Simulation summary

r2SCAN+SOC run on Nb₁₁W in Immm finished: mean density of states in a window of roughly ±0.4 eV centred on E_F = 1.275 states/eV per atom
HSE06 run on Sc₅Ge₃ in P6₃/mcm, uniaxially strained by +1.6% along [11̄00] finished: mean density of states in a window of roughly ±0.4 eV centred on E_F = 0.425 states/eV per atom, strain energy = 3.122 meV atom⁻¹, uniaxial stress (+ tensile, − compressive) = 3.074 GPa
PBEsol run on WPO₄F in C2/c, -1% biaxial strain parallel to (001) finished: mean density of states in a window of roughly ±0.4 eV centred on E_F = 0.698 states/eV per atom, strain energy = 1.334 meV atom⁻¹, mean in-plane stress (negative in compression) = -1.267 GPa
rVV10 run on C14H10N4S4 in C2/m, -2.4% uniaxial strain along [001] finished: mean density of states in a window of roughly ±0.4 eV centred on E_F = 0.177 states/eV per atom, strain energy = 1.176 meV atom⁻¹, uniaxial stress (+ tensile, − compressive) = -1.598 GPa
r2SCAN run on CrTi2HfC2N2 in Cm, Cm order with 54% unlike pairs finished: mean density of states in a window of roughly ±0.4 eV centred on E_F = 0.209 states/eV per atom, spin polarization near E_F = -32.04 %, max. atomic spin moment m_s = 2.557 Bohr magnetons, ΔE relative to the Cm ordered structure (29% unlike pairs) = -10.88 meV atom⁻¹
r2SCAN run on Pd5Al2 in C2/c finished: mean density of states in a window of roughly ±0.4 eV centred on E_F = 0.375 states/eV per atom
LAK run on La₂MnPt₃As₄ in P4̄m2, spin-paired calculation finished: mean density of states in a window of roughly ±0.4 eV centred on E_F = 0.453 states/eV per atom
r2SCAN run on V₂CoAuNi₈ in P4̄m2 (remark: doubtful) finished: mean density of states in a window of roughly ±0.4 eV centred on E_F = 0.942 states/eV per atom, spin polarization near E_F = -37.29 %, max. atomic spin moment m_s = 1.914 Bohr magnetons
LAK run on NbCu₃Al₈ in C222, pressure: 12 GPa finished: mean density of states in a window of roughly ±0.4 eV centred on E_F = 0.283 states/eV per atom
PBEsol run on TiMoGe in Pnma, uniaxially strained by +2% along [010] finished: mean density of states in a window of roughly ±0.4 eV centred on E_F = 0.546 states/eV per atom, strain energy = 2.865 meV atom⁻¹, uniaxial stress (+ tensile, − compressive) = 3.030 GPa
HSE06 run on In2Al4N3As3 in P3m1 finished: mean density of states in a window of roughly ±0.4 eV centred on E_F = 0.046 states/eV per atom
optB88-vdW run on Y₄Au₄SiGe₃ in Cm finished: mean density of states in a window of roughly ±0.4 eV centred on E_F = 0.432 states/eV per atom
MS1 run on CeNiMg₃Al in Cmcm finished: mean density of states in a window of roughly ±0.4 eV centred on E_F = 0.994 states/eV per atom, spin polarization near E_F = 33.02 %, max. atomic spin moment m_s = 0.890 Bohr magnetons
rev-vdW-DF2 run on Nb₂MoWS₆Se₂ in P1, -2% biaxial strain parallel to (001) finished: mean density of states in a window of roughly ±0.4 eV centred on E_F = 0.509 states/eV per atom, strain energy = 7.156 meV atom⁻¹, mean in-plane stress (negative in compression) = -2.927 GPa
r2SCAN run on BeCu₂SnSe₄ in Aem2 finished: mean density of states in a window of roughly ±0.4 eV centred on E_F = 0.239 states/eV per atom, total-energy difference E − E(ordered I4̄) = 71.57 meV atom⁻¹
PBEsol run on HfV2SnS8 in P2/m, no spin finished: mean density of states in a window of roughly ±0.4 eV centred on E_F = 0.644 states/eV per atom